DFT results

Ga7AsP3Sb3 in R3 was studied in GGA-PBEsol (remark: doubtful: it includes the strain energy of another functional's geometry), where its mixing enthalpy with respect to R3 Ga7As4Sb3 and R3 Ga7P4Sb3 equals 1.054 meV per atom.
Within GGA-PBEsol, neutral Co(Al) (14-fold site) in Ru4CoNiAl6 in Cmmm (36-atom cell, chemical potentials of the pure elements) is found to have a defect formation energy of 2.2 eV.